Simulation summary

| Crystal | Case | Method | Lowest Wiberg bond order from Ni to the ligand's carboxyl O | Highest Wiberg bond order from Ni to the ligand's carboxyl O | Lowest Wiberg bond order from Ni to water | Highest Wiberg bond order from Ni to water |
|---|---|---|---|---|---|---|
| [Ni(C$_2$H$_3$O$_2$)$_2$(H$_2$O)$_3$] species in an aqueous medium | distorted octahedral, triplet, ligand bound by 3 carboxyl O; ligand, in any protonation state: acetate | ωB97M-V/SMD//B3LYP-D4 with no outer waters | 0.16 | 0.21 | 0.15 | 0.17 |